{"compound": "MgSi3", "space_group": "P21/c, #14", "method": "DFT (r2SCAN)", "volume [Å³/atom]": 20.5}
{"compound": "LaFe2CAs", "space_group": "Cmcm", "method": "DFT (r2SCAN)", "volume [Å³/atom]": 15.8}
{"compound": "Na3AcBi2Se4S2", "space_group": "C2/m, #12", "method": "DFT (r2SCAN)", "bulk modulus [GPa]": 37}
{"compound": "KTlBr4", "space_group": "Pnna, #52", "method": "r2SCAN+rVV10", "shear modulus [GPa]": 6, "Young's modulus [GPa]": 15}
{"compound": "CaBi(PO4)Cl2", "space_group": "P-1", "method": "r2SCAN+rVV10", "energy of formation [eV/atom]": -2.34}
{"compound": "Ag2ZnSnS3", "space_group": "Ama2", "method": "PET-MAD, harmonic, on a structure that the potential relaxed and DFT didn't", "lowest optical phonon at Γ (negative if imaginary) by a learned potential [cm⁻¹]": -39, "highest phonon at Γ without the LO shift by a learned potential [cm⁻¹]": 332, "lowest phonon among the waves that double the cell (negative if imaginary) by a learned potential [cm⁻¹]": -40, "most imaginary phonon (negative, or 0 if there is none) by a learned potential [cm⁻¹]": -40, "top of the phonon spectrum by a learned potential [cm⁻¹]": 334}
{"compound": "Co3Cu5", "space_group": "P4/mmm", "method": "DFT (r2SCAN)", "shear modulus [GPa]": 72, "Young's modulus [GPa]": 191}
{"compound": "BaCuGaP2", "space_group": "Pnma, #62", "method": "DFT (r2SCAN)", "computed band gap [eV]": 0.00}
{"compound": "Ti3NbAs5", "space_group": "Cm", "method": "r2SCAN+rVV10", "volume [Å³/atom]": 17.7}
{"compound": "B2 PdCu", "space_group": "Pm-3m, #221", "method": "DFT (r2SCAN)", "density [g/cm³]": 10.67, "cohesive energy [eV/atom]": 4.12, "states at Fermi level [per eV per atom]": 0.554}
{"compound": "VBe3", "space_group": "Pm-3m", "method": "DFT (r2SCAN)", "bulk modulus [GPa]": 151}
{"compound": "Mn3Fe9O16", "space_group": "Pm, #6", "method": "r2SCAN+U", "volume [Å³/atom]": 11.0}